First-principles data

a vertical stack of monolayer MoS2 (top) and polar monolayer CuInP2Se6 (bottom) (2x2 on 1x1, misfit strain in the polar layer, its P away from MoS2, Cu-free side at the interface) was studied in HSE06 on r2SCAN+rVV10 geometries (remark: not checked against measurements), where its valence band offset (MoS2 VBM minus polar-layer VBM) equals 0.007 eV, its valence band maximum of MoS2 relative to the vacuum level below the polar layer equals -5.938 eV, its conduction band offset ΔEc (MoS2 minus polar layer) equals 0.003 eV and its conduction band minimum of MoS2 relative to the vacuum level below the polar layer equals -3.799 eV.
An O atom (bonded to 2 In and 1 Ga; 2.66 Å from the defect) at an O vacancy (charge 0; the missing O was bonded to 1 In and 2 Ga; nearest metals Ga at 1.3 Å, Ga at 1.6 Å, In at 2.2 Å, In at 3.4 Å and Ga at 3.4 Å) in amorphous oxide with a metal composition of In:Ga:Zn = 1:4:1 was studied in DFT (r2SCAN) (remark: not checked against measurements; a learned potential made the glass; with the core hole its sign may differ), where its ΔEB(O 1s, initial state) with respect to the pristine-film O average equals -0.30 eV and its defect-induced initial-state shift in the O 1s binding energy of the same atom equals 0.36 eV.
Within ωB97M-V/SMD//B3LYP-D4 with 12 explicit outer waters, [Cu(C2H8N2)2]+ in aqueous media (tetrahedral, singlet, ligand bound by 4 amine N; ligand, in any protonation state: ethylenediamine) is found to have a total IAO charge on the outer water molecules of 0.00 e.
Within DFT (r2SCAN), the Ru_Cu–F_Cu defect pair in cubic Cu (copper) (Fm-3m) (separated by 2.26 Å, their lattice sites by 2.53 Å, 2 host atoms adjacent to both, 108-site supercell) (remark: this method missed its lab check on indium's pairs in Cu and Ag) is found to have a binding energy Eb (positive values indicate an attractive interaction) of -0.166 eV.
The reaction ZnEt2 → C4H9Zn* + H* (by C-H scission; ZnEt2 = diethylzinc) at a full inhibitor layer of aniline (bound by aniline → C6H6N* + ½ H2; 2.6 per nm²) on bare Mo(110) (1.54 nm² cell) was studied in rev-vdW-DF2//r2SCAN+rVV10 (remark: not checked against measurements; its electronic state is in doubt; the inhibitors move aside, over an unknown barrier), where its activation energy from the adsorbed state equals 2.11 eV.
perovskite SrTiO3 with 4 Sr replaced by Ba in a supercell of 8 formula units (one quasi-random cell, (001) film at +1% biaxial strain, space group Ama2) was studied in r2SCAN+rVV10 (remark: not checked against measurements; for one orientation of the dopants), where its mean bond distance around Sr equals 2.770 angstrom, its smallest nearest-neighbor distance around Sr equals 2.658 angstrom, its ECN of Sr equals 11.7, its greatest distance of any Sr atom from its ideal site equals 0.13 angstrom, its mean bond distance around Ba equals 2.822 angstrom and its smallest nearest-neighbor distance around Ba equals 2.745 angstrom.
an O vacancy near the interface of amorphous ZrO2 on amorphous Al2O3 (1.8 Å into the amorphous ZrO2 from interface 1, total charge +1, reaction: H in the O vacancy → the vacancy + H on a nearby anion) was studied in r2SCAN + harmonic transition-state theory (remark: one path at one site in one model; an end point may not be fully relaxed; only H's modes are counted; no tunnelling; not checked against measurements), where its hydrogen-to-deuterium isotope effect on the forward reaction rate at 125 °C equals 1.1 and its hydrogen-to-deuterium isotope effect on the forward reaction rate at 400 °C equals 1.2.
Within rev-vdW-DF2 on r2SCAN+rVV10 geometries, the reaction Si-C + H2 → Si-H + H-C of one molecule with one Si-C bond in hydrogenated amorphous SiC with 42 atomic percent hydrogen (simulated as Si40C44H60) (at one 1.94 Å bond picked for a low transition state, with the attacked Si bonded to 3 C and 1 Si, and the leaving C to 1 H and 3 Si at angles of 105°, 111° and 112° to the bond) (remark: the same calculation in r2SCAN+rVV10 missed its lab check on reaction energies; the glass is a bond-switching model) is found to have a ΔEr with respect to the isolated gas molecule and the empty glass host (exothermic if < 0) of 0.02 eV.
Within DFT (r2SCAN), an O atom (bonded to 1 In, 1 Ga and 2 Zn; 3.04 Å from the defect) at an O vacancy holding one H (charge -1; as H on metal; the missing O was bonded to 1 In and 3 Zn; nearest metals Zn at 1.6 Å, Zn at 1.8 Å, In at 2.0 Å, Zn at 2.1 Å and Zn at 3.5 Å) in amorphous oxide with a metal composition of In:Ga:Zn = 1:1:4 (remark: not checked against measurements; a learned potential made the glass; it may ionize in a larger cell; metals trap two of the electrons, and in HSE06 such forms are almost never as stable as charge +1; without the cell's charged background, about 0.2 eV higher per unit of positive charge; with the core hole its sign may differ) is found to have a ΔEB(O 1s, initial state) with respect to the pristine-film O average of -0.14 eV and a defect-induced initial-state shift in the O 1s binding energy of the same atom of -0.08 eV.
HfO2 + 9.38 at.% Ti (cation basis), orthorhombic Pbca, antipolar (fully relaxed, single Hf29Ti3O64 SQS) was studied in r2SCAN+rVV10 (remark: not checked against measurements), where its shortest lattice parameter of the pseudocubic cell equals 4.962 angstrom, its intermediate edge length of the pseudocubic cell equals 5.027 angstrom and its max(apc, bpc, cpc) equals 5.196 angstrom.
The V_O-V_O associate in sinoite (disilicon dinitride oxide) (defect charge of +2) was studied in DFT (r2SCAN) (remark: such values missed their lab check), where its N 1s ΔBE (initial state, defective minus perfect crystal, 2-atom average at 2.6 Å from the defect center) equals 2.16 eV, its N 1s ΔBE (initial state, defective minus perfect crystal, 2-atom average at 2.8 Å from the defect center) equals 1.15 eV, its N 1s ΔBE (initial state, defective minus perfect crystal, 2-atom average at 2.9 Å from the defect center) equals 1.20 eV, its N 1s ΔBE (initial state, defective minus perfect crystal, 2-atom average at 4.1 Å from the defect center) equals 1.98 eV, its initial-state N 1s core-level binding energy shift relative to the pristine crystal, averaged over 2 atoms at 4.3 Å from the defect center (lower value of 2 inequivalent site types at that distance) equals 0.94 eV and its initial-state N 1s core-level binding energy shift relative to the pristine crystal, averaged over 2 atoms at 4.3 Å from the defect center (higher value of 2 inequivalent site types at that distance) equals 1.95 eV.
Within DFT (r2SCAN), hexagonal AlN (aluminium nitride) (P63mc) (WZ, (10-11)[-12-10] shear loading, other σij = 0) is found to have a shear-induced dilatation at 1.4% shear strain of 0.0 %, a shear-induced dilatation at 3.5% shear strain of 0.0 %, a shear-induced dilatation at 7% shear strain of -0.1 %, a shear-induced dilatation at 10.5% shear strain of -0.3 %, a shear-induced dilatation at 14% shear strain of -0.6 % and a shear-induced dilatation at 17.5% shear strain of -1.0 %.
one Re atom on free-standing graphene with a six-atom hole (one ring) whose 6 rim atoms each carry one F was studied in rev-vdW-DF2 on r2SCAN+rVV10 geometries (remark: the same calculation in r2SCAN+rVV10 missed its lab check), where its ΔETS for passing through the sheet (ref. adatom on pristine sheet) equals 0.49 eV.
The band of the bend of OH bonded to Si (mixed with the Si-O stretch of OH bonded to Si; one mode per cell) at the reacting site before the step O-H* + HfCl4 → O-HfCl3* + HCl on dehydrated a-SiO2 with 1.4 free OH groups per nm² and strained, exposed Si atoms (1.5 nm² supercell) was studied in DFT (PBEsol) (remark: not checked against measurements; one small patch, and a learned potential made the glass), where its infrared band strength per cell for out-of-plane polarisation equals 54 km/mol.
wurtzite GaN with Zn on 12.5% of the cation sites and compensating vacancies on 4.17% of the N sites (stress-free, one quasi-random Ga42Zn6N46 cell, lowest unconstrained path found for polarization reversal in 48 formula units) was studied in DFT-LDA (remark: not checked against measurements), where its energy barrier for polarization reversal equals 105.0 meV per formula unit.
Within r2SCAN+rVV10 with HSE06 band edges, the B_Mo defect in 2H-molybdenum(IV) selenide (at the chemical-potential limit giving the lowest formation energy, Δμ(B) = -0.44 eV, Δμ(Mo) = -2.2 eV (elemental references)) (remark: not checked against measurements) is found to have a formation energy in the -2 charge state with the Fermi level at the valence band maximum of 4.91 eV and a formation energy in the -3 charge state with the Fermi level at the valence band maximum of 6.34 eV.
Within a collision-limit estimate on ωB97M-V//PBE0-D3(BJ), the gas-phase reaction Sn(OtBu)4 → Sn(OtBu)3 + OtBu (remark: not checked against measurements) is found to have a log10 of the upper limit to the high-pressure-limit rate constant (s⁻¹) at 200 °C of -15.7, a log10 of the upper limit to the high-pressure-limit rate constant (s⁻¹) at 300 °C of -9.3 and a log10 of the upper limit to the high-pressure-limit rate constant (s⁻¹) at 400 °C of -4.8.
Within rev-vdW-DF2, the reaction CH3CH(C)CH3* → CH3C(C)CH3* + H* on Al-terminated γ-TiAl(110) is found to have a transition-state C–H bond length for the bond being broken of 1.97 angstrom, a rigid-slab imaginary frequency at the first-order saddle point, given as a positive number of 467 1/cm, a net Bader charge on the adsorbate in the activated complex of -2.12 e and a ΔE_ZPE‡ for the forward reaction of -0.17 eV.
Within HSE06 on r2SCAN geometries, an O atom (neighbours Zn at 1.95 Å (which has 4 O), Zn at 1.97 Å (4 O), Zn at 1.98 Å (4 O), Zn at 2.00 Å (5 O); 2.35 Å from the defect) at interstitial H (charge 0; as H on metal; nearest metals Zn at 1.7 Å, Zn at 1.8 Å, Zn at 2.8 Å, Zn at 2.9 Å and In at 2.9 Å) in amorphous oxide of In and Zn in the atomic ratio 1:3 (remark: a learned potential made the glass; the structure isn't a minimum in HSE06; this form is never the stable one in HSE06) is found to have a spin-up minus spin-down s-electron count in the atomic PAW sphere of 0.005 electrons and an atomic p spin population (PAW sphere) of 0.143 electrons.
Within scalar-relativistic PBE0, a two-atom system of uncharged He and Cr in free space (lowest electronic state found, relative to the separated-atom limit) (remark: not checked against measurements) is found to have an interaction potential at an internuclear distance of 1.2 Å of 5.425 eV, an interaction potential at an internuclear distance of 1.3 Å of 3.648 eV, an interaction potential at an internuclear distance of 1.4 Å of 2.431 eV, an interaction potential at an internuclear distance of 1.5 Å of 1.667 eV, an interaction potential at an internuclear distance of 1.6 Å of 1.183 eV and an interaction potential at an internuclear distance of 1.8 Å of 0.662 eV.
Within PBE0-D3(BJ)//ωB97X-D3(BJ), the gas-phase dissociative ionization e⁻ + HOBr → BrO + H⁺ + 2 e⁻ (remark: not checked against measurements) is found to have a thermodynamic threshold energy at 0 K of 17.57 eV.
An In atom (bonded to 5 O; 3.99 Å from the defect) at interstitial H (charge -1; as H on metal; nearest metals In at 1.8 Å, Zn at 2.0 Å, Zn at 2.5 Å, Ga at 3.2 Å and Zn at 3.2 Å) in amorphous InGaZnO4 quenched at 270 K/ps was studied in LAK on r2SCAN geometries (remark: such values missed their lab check, which had only other elements; a learned potential made the glass; usually not the lowest form at this charge; includes a lasting rearrangement of the glass), where its ¹¹⁵In quadrupolar coupling constant C_Q equals -124 MHz.
Within DFT (PBEsol), interstitial Cl in α-Al2O3 (R-3c) (in the lowest form on its migration path) (remark: a rival form or path lies close; not checked against measurements) is found to have an Ω_rel for q = +1 with EF at the valence-band maximum of 21.2 Å^3 and a trace of the relaxation volume tensor for q = +1, EF at the CBM of 29.4 Å^3.
Ge_Se in free-standing monolayer 1T-PtSe2 was studied in r2SCAN+rVV10 + SOC (remark: such values missed their lab check), where its transition level ε(+1/0) measured from the VBM equals -0.18 eV, its transition level ε(+1/0) measured down from the CBM equals 1.57 eV, its charge-state transition energy E(+1/0) on the absolute vacuum scale equals -5.93 eV, its transition level ε(0/−1) measured from the VBM equals 1.10 eV, its transition level ε(0/−1) measured down from the CBM equals 0.29 eV and its charge-state transition energy E(0/-1) on the absolute vacuum scale equals -4.65 eV.
Within transition-state theory on optB88-vdW//r2SCAN+rVV10, MoOCl4 adsorbed on a full inhibitor layer of ethanol (bound by EtOH → C2H5O* + ½ H2; 6.7 per nm²), less one molecule per cell, on bare W(110) (1.48 nm² cell) (remark: not checked against measurements; the inhibitors move aside, over an unknown barrier; the reference layer relaxed to a lower form; with estimated vibrations) is found to have an Arrhenius E_des for intact molecular desorption at 400 °C of 3.40 eV, a log10[k_des,mol (s⁻¹)] at 250 °C of -14.8, a log10[k_des,mol (s⁻¹)] at 400 °C of -7.5 and a log10[k_des,mol (s⁻¹)] at 550 °C of -2.9.
monoclinic (P21/c) HfO2 with Y on 3.12% of the cation sites, Sc on 3.12% of the cation sites and compensating vacancies on 1.56% of the O sites (stress-free, one quasi-random Hf30YScO63 cell) was studied in hybrid DFT (HSE06), where its average clamped static dielectric constant equals 16.8, its minimum principal value of the static relative permittivity tensor at fixed strain equals 14.4, its intermediate principal static dielectric constant at constant strain equals 17.3 and its largest principal static dielectric constant at fixed strain equals 18.6.
The reaction SiMe3Cl → SiMe3* + Cl* (SiMe3Cl = chlorotrimethylsilane) on bare Ru(0001) (1.01 nm² cell, gas at 10 Pa) was studied in transition-state theory on r2SCAN+rVV10 (remark: this method missed its lab check on sticking probabilities; with estimated vibrations), where its log10 of the site-normalised net rate (s⁻¹) at 150 °C, parallel reactions not considered equals 3.1, its log10 of the site-normalised net rate (s⁻¹) at 250 °C, parallel reactions not considered equals 2.6, its log10 of the site-normalised net rate (s⁻¹) at 350 °C, parallel reactions not considered equals 2.2 and its log10 of the site-normalised net rate (s⁻¹) at 450 °C, parallel reactions not considered equals 1.9.
Within optB88-vdW//rev-vdW-DF2, CH3C(CH2)OH(ads) on CoAl(110) with Al/Co termination (remark: the same calculation in rev-vdW-DF2 missed its lab check on binding energies) is found to have an adsorption free energy in the harmonic approximation at 200 °C and 10 Pa of -0.08 eV, an adsorption free energy in the harmonic approximation at 300 °C and 10 Pa of 0.22 eV and an adsorption free energy in the harmonic approximation at 400 °C and 10 Pa of 0.50 eV.
the gas-phase ion-pair formation e⁻ + S(OH)(OEt) → S(OEt)⁺ + OH⁻ + e⁻ was studied in r2SCAN-D4//ωB97X-D3(BJ) (remark: not checked against measurements), where its thermodynamic threshold energy at 0 K equals 9.89 eV.
Within optB88-vdW//rev-vdW-DF2, RhCl(CO)2* → Rh(CO)2* + Cl* on Rh(111) precovered with 9.9 O/nm² (1.01 nm² surface supercell) (remark: the same calculation in rev-vdW-DF2 missed its lab check on clean surfaces' barriers; the layer rearranges into a higher form than its reference, and a lower one may exist; the search may have missed a lower arrangement of the layer) is found to have an activation energy from the adsorbed reactant of 0.70 eV, an activation energy of the reverse reaction from the separately adsorbed products of 0.19 eV, a transition-state energy relative to the gas-phase reactant of -1.37 eV and a transition-state destabilisation relative to the clean surface, both energies referenced to the gas (positive = less stable) of 1.93 eV.
the gas-phase dissociative electron attachment e⁻ + GaH2(OSiMe3) → GaH2 + OSiMe3⁻ was studied in PBE0-D3(BJ)//ωB97X-D3(BJ) (remark: not checked against measurements), where its thermodynamic threshold energy at 0 K equals 1.83 eV.
An O atom (bonded to 1 In, 1 Ga and 1 Zn; to 2 In, 1 Ga and 1 Zn without the defect; 3.12 Å from the defect) at interstitial H (charge -1; as a hydroxyl; nearest metals Ga at 2.4 Å, Ga at 2.7 Å, In at 2.7 Å, Ga at 2.8 Å and Ga at 3.1 Å) in amorphous oxide with a metal composition of In:Ga:Zn = 2:1:1 was studied in HSE06 on r2SCAN geometries (remark: such values missed their lab check; a learned potential made the glass; the structure isn't a minimum in HSE06; it may ionize in a larger cell; metals trap two of the electrons, and in HSE06 such forms are almost never as stable as charge +1; the sign means little, as η is near 1), where its nuclear quadrupole coupling constant C_Q of ¹⁷O equals 4.20 MHz.